Simulation summary

crystal; case; functional; remark; lower bound on log₁₀(r_TiN(100)/r_SiO2) at 250 °C; lower bound on log₁₀(r_TiN(100)/r_SiO2) at 350 °C; upper bound of the log10 uptake-rate ratio of TiN(100) to SiO2 at 250 °C; upper bound of the log10 uptake-rate ratio of TiN(100) to SiO2 at 350 °C
bare TiN(100) versus amorphous SiO2 with 4.1 OH per nm²; "initial uptake of tricarbonyl(trimethylenemethane)ruthenium after the inhibitor butylamine (100 Pa; a full layer wherever it stays), precursor at 10 Pa"; transition-state theory on r²SCAN+rVV10 (no better than guessing on published processes); "this method missed its lab check on sticking probabilities; first steps on ideal surfaces, not a film's selectivity; one patch of a glass that a learned potential made; the limits are for a further step that takes 1 s or no time; the reference surface relaxed to a lower form; the slab has a lower form; this approach missed its lab check on selectivity; uptake on TiN(100) may be too low"; -31.7; -26.7; -30.2; -23.4